crystal; symmetry; case; theory; result
Sr5Si2Bi; I4/mcm; -; r2SCAN+rVV10; volume 33.5 Å³ per atom
half-Heusler VCoSb; -; -; DFT-r2SCAN; formation energy -0.18 eV per atom
Ra5Nb4O15; P-3m1; -; DFT-r2SCAN; lattice thermal conductivity in its best direction at 300 K by the Boltzmann equation in r2SCAN 1.64 W/(m K)
Mg2GaSbN4; Pmn21; -; Boltzmann equation in r2SCAN; "share of the lattice thermal conductivity that is tunnelling between modes at 300 K by the Boltzmann equation in r2SCAN 0.32 %; ratio of the best direction's lattice thermal conductivity to the worst's at 300 K by the Boltzmann equation in r2SCAN 1.58; lattice thermal conductivity in its worst direction at 300 K by the Boltzmann equation in r2SCAN 48.28 W/(m K); mean width of the phonons, as a share of their frequency, at 300 K by the Boltzmann equation in r2SCAN 0.43 %; mean lattice thermal conductivity in r2SCAN at 300 K 62.2 W/(m K)"
Mg3Mo2O7; Cc; -; r2SCAN+U; "theoretical least direct gap 1.19 eV; theoretical band gap with spin-orbit coupling 1.02 eV"
La3TlO; Pm-3m; -; DFT-r2SCAN; bulk modulus 71 GPa
Ba2MoO4; Immm; -; r2SCAN+U; bulk modulus 122 GPa
chalcopyrite CuBS2; -; -; ensemble Monte Carlo (on r2SCAN's valleys corrected by HSE06); "fall of the electrons' velocity between the field of its maximum and twice that field 13 %; maximum drift velocity of electrons 1.55 10⁷ cm/s; field at which electrons reach 90% of their maximum velocity 40 kV/cm; electron mobility along the field by Monte Carlo 990 cm²/(V s); mean energy of electrons at 100 kV/cm 0.252 eV; mean velocity of electrons over their first 50 nm at 100 kV/cm 1.81 10⁷ cm/s"
Nb3Cr3N; Fd-3m; -; Meep, on r2SCAN; "wire-grid extinction ratio at 193 nm 17.1 dB; wire-grid transmittance at 193 nm 33 %"
NaNbS2; P63/mmc; -; DFT-HSE06; net magnetic moment 0.00 μB per atom
Ni5Rh4; I4/mmm; -; DFT (LDA); formation energy 0.05 eV per atom
Cr2AlC MAX phase; P63/mmc; (10-10) surface, no spin; DFT-PBEsol; surface energy 2.31 J/m²
Rb2SnP2; Ibam; -; r2SCAN+rVV10; "density 3.48 g/cm³; energy above competing phases 12 meV/atom; cohesive energy 2.92 eV/atom"
Hg4TeS3; R3m; -; r2SCAN+rVV10; "density 7.68 g/cm³; energy above competing phases 63 meV/atom; cohesive energy 2.00 eV/atom; states at Fermi level 0.08 per eV per atom"
Ag2MgSiSe3S; Pc; -; DFT-r2SCAN; net magnetic moment 0.00 μB per atom
Ca3Cu2Al7; R-3m; -; DFT-r2SCAN; net magnetic moment 0.00 μB per atom
GdCuS2; P21/c; (011)-oriented surface; DFT-r2SCAN; surface energy 0.62 J/m²
Th4AlGe; I422; (321) surface; r2SCAN+rVV10; surface energy 1.55 J/m²
Cs2N2Cl; C2/m; (111) surface; r2SCAN+rVV10; work function 1.44 eV
Na3Hg4Tl2; Cccm; -; DFT-r2SCAN; net magnetic moment 0.00 μB per atom
Ti6Zn5In; Immm; -; r2SCAN, with independent particles; "film's extinction coefficient k at 193 nm 2.71; film's refractive index n at 193 nm 1.60"
Zr2InN MAX phase; -; -; DFT-r2SCAN; phonon-limited resistivity at 300 K along the best direction in r2SCAN, with any correction for spin-orbit coupling 29.59 μΩ cm
CaHfIr; P4/nmm; -; DFT-r2SCAN; "depth of absorption at 30.4 nm by TDDFT 9.5 nm; depth of absorption at 58.4 nm by TDDFT 18.1 nm; reflectance at 30.4 nm by TDDFT 2.4 %; reflectance at 58.4 nm by TDDFT 2.4 %"
Ti3Pt2Zn; Pmma; -; DFT-r2SCAN; "density 10.79 g/cm³; energy above competing phases 42 meV/atom; cohesive energy 5.24 eV/atom; states at Fermi level 0.40 per eV per atom"